TPSS gives VSn3S4Te4 in #156 a magnetic moment of 0.10 μB per atom.

DFT-PBEsol predicts that Na2H4ScO4Cl in #129 has a calculated smallest direct gap of 4.473 eV.

PET-OMAD-S (machine-learned potential) gives MgCdS2 in #156 (+2% equibiaxial strain in (10-10)) an energy relative to the unstrained cell of 4.408 meV/atom and a mean in-plane stress, positive in tension of 1.512 GPa.

DD-RSH-CAM predicts that Ba2Cu2Cd2Te5 in #12 has a calculated band gap of 1.83 eV.

SCAN predicts that SiSn in #194 (remark: doubtful: it includes the strain energy of another functional's geometry) has an energy relative to the P3m1 structure of 349.8 meV/atom.

N12-SX predicts that Cs2FeBrF6 in #139 (↑↓↑↓ spin stacking of (110) planes) has a calculated band gap of 2.50 eV.

DFT (r2SCAN) predicts that Pb5Sn2Se2Te5 in #160 has a hole mass (harmonic mean over directions) of 0.121 m_e.

BEEF-vdW predicts that C2H6N4Se2 in #14 (at 3 GPa) has an electron effective mass of 2.38 electron masses.

DFT-PBEsol predicts that Sr2GaSiP in #11 has a volume of 27.2 Å³ per atom.

hybrid DFT (HSE06) gives SrFeSb2O6 in #146 (remark: doubtful: the run may have ended in a false, metastable or unconverged electronic or spin state) a calculated band gap of 0.00 eV.

r2SCAN+rVV10 gives SrMnCl4 in P2/m a magnetic moment of 0.83 μB per atom.

BEEF-vdW predicts that Zr8Rh in #139 (at the lattice parameters of Nb8Rh) has a density of states within about 0.2 eV of the Fermi level of 1.228 states/eV per atom.